GdRu6GaGe5 in P6mm
functional: PBE+U
cell length a: 5.475 Å
c-axis length: 8.035 Å

niobium
functional: DFT-PBE
cell length a: 3.304 Å
theoretical density: 8.558 g cm⁻³
mean nearest-neighbor separation: 2.861 Å
measured: a = 3.301 Å (bcc, 298 K), density 8.57 g/cm³ (cubic, 298 K)

Ni3Cu3Sn2 in Pmm2
functional: DFT-PBE
cell length a: 4.311 Å
unit-cell parameter b: 5.436 Å
c-axis length: 4.678 Å
theoretical density: 9.152 g cm⁻³
mean nearest-neighbor separation: 2.614 Å
distance from tin to the closest atom in its first coordination shell: 2.667 Å

WMoSe2Te2 in P3m1
functional: rev-vdW-DF2
cell length a: 3.418 Å
c-axis length: 13.53 Å
theoretical density: 8.406 g cm⁻³
mean nearest-neighbor separation: 2.613 Å

GeSi2 in Cm, uniaxial [010] strain of +2%
functional: DFT-PBEsol
cell length a: 20.12 Å
unit-cell parameter b: 3.973 Å
c-axis length: 6.703 Å
theoretical density: 3.380 g cm⁻³
mean nearest-neighbor separation: 2.375 Å
distance from germanium to the closest atom in its first coordination shell: 2.375 Å

AlB7N8 in P-6m2
functional: PBE+D3(BJ)
cell length a: 2.610 Å
c-axis length: 26.87 Å
theoretical density: 2.249 g cm⁻³
mean nearest-neighbor separation: 1.507 Å

HfGeSi4N8 in Pm
functional: DFT-PBEsol
cell length a: 7.856 Å
unit-cell parameter b: 3.012 Å
c-axis length: 7.875 Å
theoretical density: 4.798 g cm⁻³
mean nearest-neighbor separation: 1.762 Å
∠(a, c) of the conventional cell: 118.0 degrees

molybdenum phosphide in P-6m2
functional: DFT-PBE
cell length a: 3.241 Å
c-axis length: 3.195 Å
theoretical density: 7.251 g cm⁻³
mean nearest-neighbor separation: 2.460 Å
distance from molybdenum to the closest atom in its first coordination shell: 2.460 Å
distance from Mo to its farthest first-shell neighbor: 2.460 Å
measured: a = 3.23, c = 3.2 Å (WC type), density 7.5 g/cm³

Ti4TeS3 in P-6m2
functional: DFT-PBE
cell length a: 3.358 Å
c-axis length: 13.41 Å
theoretical density: 5.263 g cm⁻³
mean nearest-neighbor separation: 2.524 Å

PdNi3Sn4 in Pm, biaxial ε∥ = +2%, (100) plane
functional: DFT-PBEsol
cell length a: 5.782 Å
unit-cell parameter b: 3.886 Å
c-axis length: 6.118 Å
theoretical density: 9.149 g cm⁻³
mean nearest-neighbor separation: 2.554 Å
distance from tin to the closest atom in its first coordination shell: 2.497 Å

TiTaSi4 in F222, uniaxial [100] strain of -1.6%
functional: DFT-PBE
cell length a: 4.740 Å
unit-cell parameter b: 8.352 Å
c-axis length: 8.651 Å
theoretical density: 6.616 g cm⁻³
mean nearest-neighbor separation: 2.545 Å
distance from tantalum to the closest atom in its first coordination shell: 2.594 Å

TiAl2 in I4/mmm
functional: DFT-PBEsol
cell length a: 2.864 Å
c-axis length: 11.62 Å
theoretical density: 3.549 g cm⁻³
mean nearest-neighbor separation: 2.779 Å
measured: TiAl2 (I41/amd): density 3.512 g/cm³ (X-ray density)